compound & symmetry & case & method & result \\
\hline
Bi2ScS4Br & P21/m & temperature: 300 & r2SCAN+rVV10 & maximum directional lattice thermal conductivity at room temperature from the Boltzmann transport equation with r2SCAN 2.83 W m⁻¹ K⁻¹; isotopically pure average lattice thermal conductivity at room temperature (r2SCAN, BTE) 1.27 W m⁻¹ K⁻¹; Γ_4ph/Γ_total of heat-carrying phonons at room temperature (r2SCAN, BTE) 10.3 %; r2SCAN BTE mean free path Λ_50 at 50% thermal conductivity accumulation at room temperature 8.3 nm \\
CdAg2GeTe2Se2 & C2 & - & r2SCAN meta-GGA & maximum directional lattice thermal conductivity at room temperature from the Boltzmann transport equation with r2SCAN 0.68 W m⁻¹ K⁻¹ \\
Ca2La2MgTi3O12 & P1 & - & r2SCAN meta-GGA & maximum directional lattice thermal conductivity at room temperature from the Boltzmann transport equation with r2SCAN 2.72 W m⁻¹ K⁻¹ \\
Ga5As3Te3 & Cm & temperature: 300 & r2SCAN+rVV10 & maximum directional lattice thermal conductivity at room temperature from the Boltzmann transport equation with r2SCAN 8.74 W m⁻¹ K⁻¹; isotopically pure average lattice thermal conductivity at room temperature (r2SCAN, BTE) 8.27 W m⁻¹ K⁻¹; Γ_4ph/Γ_total of heat-carrying phonons at room temperature (r2SCAN, BTE) 6.1 %; r2SCAN BTE mean free path Λ_50 at 50% thermal conductivity accumulation at room temperature 127.8 nm; r2SCAN-BTE κ_l ∥ a at room temperature 8.34 W m⁻¹ K⁻¹; lattice thermal conductivity along the b axis at room temperature (BTE, r2SCAN) 7.25 W m⁻¹ K⁻¹ \\